Compound, Symmetry, Functional, E_g^dir (evGW₀) [eV]
Hf2 K1 O12 P3, "R-3c, no. 167", evGW0 from r2SCAN, 8.98
yttrium fluoride (YF3), "P-3c1, no. 165", evGW0 from r2SCAN, 12.64